Simulation summary

crystal; symmetry; case; experimental value; theory; remark; conduction-band effective mass [mₑ]
Pb₃ZrTi₂O₉; #6; [010] axis strained by -1.5%, remaining dimensions unchanged; -; DFT (PBE); doubtful; 0.93
ZrTiO₄; #115; at 6 GPa; -; RPBE; doubtful; 1.01
BaSrHf₂O₆; #225; -; -; r2SCAN meta-GGA; doubtful: the cell's symmetry or starting geometry may have kept it from a lower structure; 0.49
SnAsO3; Fm-3m; -; -; SCAN; -; 0.23
Ga5AlSb6; P3m1; at 1.5 GPa; -; DFT (PBE); -; 0.02
W2SSe3; -; sheet, -0.8% uniaxial strain in its plane, at right angles to a shortest lattice vector; -; GFN1-xTB (tight binding); doubtful; 0.47
TiGe₃O₈; #12; biaxially strained by +1% in the (010) plane; -; r2SCAN meta-GGA; -; 1.32
SnPbZr2O6; Pmm2; -; -; r2SCAN+rVV10; -; 0.35
cubic SrZrO₃; #221; -; -; DFT-LDA; -; 0.48
TiO2; Fd-3m; -0.75% biaxial strain in the (110) plane; unstrained TiO2 (anatase, I41/amd): electron mass = 1 m_e (single crystal); GLLB-SC; -; 1.15
Mg₂GeSnO₆; #9; -; -; DFT-LDA; -; 0.35
InGa₂Al₂P₅; #160; -; -; DFT (PBE); -; 0.12
PbCdTe₂; #156; -; -; DFT (PBE); -; 0.33
Mg₂Sb₂O₇; #12; -; -; r2SCAN meta-GGA; -; 0.36
Al5InTe3Se3; -; sheet, +4% biaxial strain in its plane; -; DFT-LDA; -; 0.20
ZrSi₅N₈; #82; biaxially strained by +0.75% in the (001) plane; -; DFT-LDA; doubtful; 1.23
PbCaSn₂O₆; #123; -; -; DFT (PBE); -; 0.23
Te-I; -; biaxially strained by +2% in the (0001) plane; unstrained Te (P3121): electron mass = 0.08 m_e (density-of-states); WC; -; 0.07
ScTaO₄; #115; -; -; AM05; doubtful; 0.63
MgGe2Sn3O6; P4mm; -; -; rev-vdW-DF2; -; 0.46
CdSnO3; Pnma; -; -; GLLB-SC; -; 0.22
ZnCd₂WN₄; #7; biaxially strained by +1.5% in the (001) plane; -; DFT (PBE); -; 0.75
Sn₃GeO₈; #12; -; -; DFT (PBE); -; 0.19
β-Ge₃N₄; -; +3% [0001] uniaxial strain; -; MS2; -; 0.22